Compound & Space group & Method & Result \\
\hline
Mg$_{2}$ZnGa intermetallic & Amm2, No. 38 & r²SCAN & resistivity–mean free path product along the worst axis 20.7 ×10⁻¹⁶ Ω m² \\
IrCu3Zn4 & Pmma & r²SCAN & resistivity–mean free path product along the worst axis 16.4 ×10⁻¹⁶ Ω m² \\
Ba2Pd2SbAs & P-6m2 & r2SCAN+rVV10 & resistivity–mean free path product along the worst axis 184 ×10⁻¹⁶ Ω m² \\
Y$_{2}$CoRuSi$_{2}$ (yttrium cobalt ruthenium silicide) & P$\bar{4}$m2, No. 115 & r²SCAN & resistivity–mean free path product along the worst axis 20.1 ×10⁻¹⁶ Ω m²; transport spin polarization P$_{t}$ 8 % \\